Simulation summary

## Sr2RhInN (P4/mmm, no. 123)
r²SCAN results
bulk modulus: 64 GPa

## Sc2Co5ZnB2 (P4/mbm, no. 127)
r²SCAN results
electrons per atom (filled shells, B 2p): 2.8
band centre from the Fermi level (filled shells, B 2p): -3.89 eV

## SrGdAuSe3 (Cmcm, no. 63)
HSE06 results
calculated band gap: 2.0 eV

## MgZnSi2P4 (I-4, no. 82)
r²SCAN results
hole mass (in the ab plane): 0.60 m_e
hole mass (along c): 0.45 m_e

## CsInUTe3 (P21/m)
r²SCAN+rVV10 results
mean Bader basin volume (Cs): 39.6 Å³
mean Bader basin volume (In): 27.0 Å³
mean Bader basin volume (U): 23.3 Å³
mean Bader basin volume (Te): 48.4 Å³

## Zr6CoSb2 (P-62m, no. 189)
r²SCAN results
electrons per atom (filled shells, Sb 5p): 3.6
band centre from the Fermi level (filled shells, Sb 5p): -3.58 eV

## Sc2Co3Ru (P63/mmc)
r²SCAN results
unscreened plasma energy of free electrons: 3.22 eV
least unscreened plasma energy over polarisations: 2.98 eV
lowest plasmon: 9.73 eV
plasmonic quality −ε1/ε2 at 633 nm: 0.12
sunlight absorbed by an opaque piece: 38 %
daylight through a 10 nm film: 19 %

## K2Ag2PaSe4 (C2/m)
r²SCAN+rVV10 results
net magnetic moment: 0.0 μB/atom

## Ca2LaAgSe4 (P2/m, no. 10)
r²SCAN+rVV10 shifted to the HSE06 gap results
refractive index at 589 nm (at 38° from a): 2.63
refractive index at 589 nm (along b): 2.66
refractive index at 589 nm (at 19° from c): 2.69

## Ca3Pd4Bi2As2 (P-3m1, no. 164)
r²SCAN results
absorption of a small sphere in water (400 to 700 nm): 19 μm²/μm³
absorption of a small sphere in water (700 to 1350 nm): 4.8 μm²/μm³

## NaBiGeO4 (Pnma, no. 62)
r²SCAN results
formation energy: -1.7 eV/atom

## CaAg4P2 (Cmmm, no. 65)
r²SCAN results
shear modulus: 28.6 GPa
Young's modulus: 77.3 GPa
Poisson ratio: 0.35
density: 6.89 g/cm³
hydrostatic bulk modulus: 86.5 GPa
universal anisotropy index: 0.15